DFT (r2SCAN) run on Na2HgSnS4 (space group I-4) finished: minimum vertical gap Eg,dir of the model's initial r²SCAN bands = 2.01 eV
DFT (r2SCAN) run on TaRh2B2 (space group P31, #144) finished: net magnetic moment μ = 0.00 μB per atom
r2SCAN+rVV10, from the optical spectrum run on Sc2RhBr2 (space group P-3m1, #164) finished: Drude plasma frequency = 2.20 eV
DFT (r2SCAN) run on BiThTe (space group P4/nmm, #129) finished: electron-phonon resistivity at 300 K = 23.2 μΩ cm